Calculated properties

When Pd4Ni2Si7Ge (Cm) is calculated with PBEsol (remark: doubtful: the cells may differ in a second way, such as a distortion that only some of them made, so their differences needn't come from the stated change), the energy of mixing ΔE_mix (reference states: Pd₂NiGe₄ and Pd₂NiSi₄, both in space group R-3m) is 1.078 meV per atom.